Task: estimate the LAK result for tetragonal MnNi6Ga (space group P4/mmm) (-1.6% uniaxial deformation along [001]).
Answer: magnetic moment 0.87 Bohr magnetons per atom

Q: What does PBEsol give for Co2GaGe (space group Fm-3m) (+1.5% uniaxial strain along [111])?
A: The unit cell dimension a is 5.725 Å, the ρ is 9.215 g/cm3, the average nearest-neighbor distance ⟨d_NN⟩ is 2.467 Å, the minimum first-shell distance around Co is 2.466 Å, the largest Co–ligand distance in the first coordination shell is 2.517 Å and the mean strain normal to the load axis is -0.532 %.

Task: estimate the PET-OMat-S+D3(BJ) (machine-learned potential) result for monoclinic Cd5Zn2STe6 (space group Cm).
Answer: formation enthalpy -0.40 eV atom⁻¹

Q: What does LDA give for BeZnPb2As4 (space group I-42m) (on the lattice of BeZnSn2As4)?
A: The near-Fermi-level density of states (DOS, window half-width ≈ 0.2 eV) is 0.076 states/eV per atom.

Task: estimate the r2SCAN result for cubic HfFeHg4 (space group F-43m).
Answer: formation enthalpy 0.58 eV atom⁻¹

Task: estimate the SevenNet-0 (machine-learned potential) result for hexagonal ScAuGa (space group P-62m).
Answer: lowest Γ-point phonon frequency excluding acoustic modes (imaginary reported as negative) 54.90 1/cm

Task: estimate the BEEF-vdW result for Ru6Rh6CuNi3 (space group Fmm2) (remark: doubtful: it includes the strain energy of another functional's geometry).
Answer: formation enthalpy 0.10 eV atom⁻¹

Task: estimate the SevenNet-l3i5 (machine-learned potential) result for TaNi7 (space group P-6m2) (remark: without LO-TO splitting).
Answer: highest Γ-point phonon frequency 278 1/cm